Simulation summary

| formula | system | theory | remark | result |
|---|---|---|---|---|
| a Ga vacancy near the interface of Al2SiO5 on GaN(0001) | 3.5 Å into the GaN from interface 1, the Ga face, (0001), of GaN against Al2SiO5, at a site bonded to 4 N | HISS | one site in one model; the same calculation in HSE06 missed its lab check | thermodynamic charge transition level ε(-2/-3) referenced to the GaN valence band maximum 2.90 eV |
| near-interface V_Ga at SiO2/GaN(1-100) | 3.4 Å into the GaN from interface 2, at a site bonded to 4 N | hybrid DFT (HSE06) | one site in one model; the defect moves or rebonds away from this site; not converged with the cell's size; this method missed its lab check | thermodynamic charge transition level ε(+4/+3) referenced to the GaN valence band maximum 0.11 eV; (+4/+3) charge transition level below the CBM of GaN 3.10 eV; (+4/+3) charge transition level above the a-SiO2 VBM 1.38 eV; (+4/+3) charge transition level below the CBM of amorphous SiO2 6.09 eV |
| Si on Ga's site with added H near the interface of Al2O3 on GaN(0001) | 0.9 Å into the GaN from interface 1, the Ga face, (0001), of GaN against Al2O3 | TASK | one site in one model; a metastable level in HSE06; the passivant doesn't stay bonded at the defect; the same calculation in HSE06 missed its lab check | thermodynamic charge transition level ε(+1/0) referenced to the GaN valence band maximum 0.88 eV |
| vacant N site near the boundary between Si3N4 and GaN(1-100) | 5.2 Å into the amorphous Si3N4 from interface 2, at a site bonded to 3 Si | HISS | one site in one model; a metastable level in HSE06; its rebonding leaves an atom further out short of a bond; the same calculation in HSE06 missed its lab check | thermodynamic charge transition level ε(+3/+2) referenced to the GaN valence band maximum 3.20 eV; thermodynamic charge transition level ε(+2/+1) referenced to the GaN valence band maximum 2.87 eV |